DFT results

Compound; Symmetry; Theory; Remark; Highest zone-center phonon frequency [cm-1]
ReNi5; P-62m; r²SCAN; without LO-TO splitting; 290